Computed values

With PBEsol, we obtain for Ti$_3$Ta$_6$Mo$_2$W intermetallic [Immm] an aggregate compressional wave velocity V$_P$ of 4.684 km s⁻¹, a polycrystalline transverse sound velocity of 2.351 km s⁻¹ and a θ$_D$ from elastic constants of 306.9 K.
With SG4, we obtain for SeTeZn$_2$ [P3m1] (remark: doubtful) a static dielectric constant ε$_0$ of 11.0.